DFT results

crystal & symmetry & case & theory & remark & substitution energy E_sub [eV] \\
\hline
C15 TiCr2 & - & substitutional manganese on the titanium site (Mn_Ti), 1/8 substitution & SOGGA & - & 1.27 \\
indium aluminum phosphide InAl2P3 & No. 156 & substitutional zinc on the aluminum site (Zn_Al) (site 4 of 4), 1/16 substitution & GGA-PBEsol & - & 1.24 \\
Sc3Te4 & P-1 & Se substituting for Te (4-fold site), 1 in 20 & r²SCAN & - & -0.77 \\
BaRhF6 & R-3m & S substituting for F, 1 in 18 & DFT-LDA & doubtful: it includes the strain energy of another functional's geometry & 3.79 \\
hafnium zirconium tungsten carbide Hf2Zr2WC5 & No. 160 & substitutional sodium on the hafnium site (Na_Hf) (site 2 of 2), 1/6 substitution & optB88-vdW & doubtful: it includes the strain energy of another functional's geometry & 6.94 \\
hafnium tungsten ruthenium carbide HfWRuC & No. 187 & substitutional chromium on the tungsten site (Cr_W), 1/8 substitution & WC & doubtful: it includes the strain energy of another functional's geometry & 0.43 \\
uranium boride UB2 & No. 191 & substitutional lanthanum on the uranium site (La_U), 1/12 substitution & GGA-PBEsol & - & 1.92 \\
ordered AgCl0.75Br0.25 & No. 121 & substitutional sulfur on the chlorine site (S_Cl) (site 2 of 2), 1/12 substitution & r2SCAN+D3(BJ)-ATM & doubtful: it includes the strain energy of another functional's geometry & 1.54 \\